DFT results

compound; space group; system; theory; lowest optical phonon frequency at Γ (imaginary shown as negative) [cm⁻¹]
Ge2Bi2Te5; Cm; -; SevenNet-l3i5 (machine-learned potential); -75.38
MgSiN2; R3m; -3% biaxial strain in the (0001) plane; DFT-PBE; 190.6
monoclinic lead hafnium ruthenium oxide (Pb2HfRuO6); C2/m; -; MACE-MPA-0 (machine-learned potential); 36.97
L12 Ni3Fe; -; -; EAM (force field); 283.8
monoclinic intermetallic Co2NiCu; Cm; -; PET-OMat-S (machine-learned potential); 124.6
B20 CoSi; P213; on the lattice of CoGe; PET-OMat-S (machine-learned potential); 114.2
PbCd2SSe2; P-3m1; +3.6% biaxial strain in the (0001) plane, other dimensions held; PET-MAD-S 1.6 (machine-learned potential); -63.88
monoclinic PdPtGeSi; Pm; -; PET-OMat-S (machine-learned potential); 47.59
CdCl2-type NiCl2; R-3m; -4.5% biaxial strain in the (0001) plane, other dimensions held; MACE-MPA-0+D3(BJ) (machine-learned potential); 157.8
tetragonal ZrSiS; P4/nmm; -1.2% biaxial strain in the (001) plane; MACE-MPA-0+D3(BJ) (machine-learned potential); 146.9
orthorhombic ordered Y2Hf0.5Zr0.5O5; Amm2; -; SevenNet-0 (machine-learned potential); 76.22
HfTa3Al2C2; P3m1; -; MACE-MPA-0 (machine-learned potential); 56.03